Simulation summary

[LDA] Sn2SbAs3 (Immm): volume = 23.0 Å³ per atom
[r2SCAN] Nb6AuIn (F4_132): volume = 18.2 Å³ per atom
[PBEsol] Sc3ZnO (Pm-3m): volume = 16.0 Å³ per atom
[HSE06] HgZn7Te8 (F-43m): volume = 29.8 Å³ per atom
[HSE06+D3] tungsten(III) chloride (P-62m): volume = 23.7 Å³ per atom
[r2SCAN+U] WMoO6 (Pc): volume = 13.3 Å³ per atom
[r2SCAN] Be2Al3BS8 (P1): volume = 18.0 Å³ per atom
[r2SCAN+U] double perovskite Ca2FeOsO6: volume = 11.4 Å³ per atom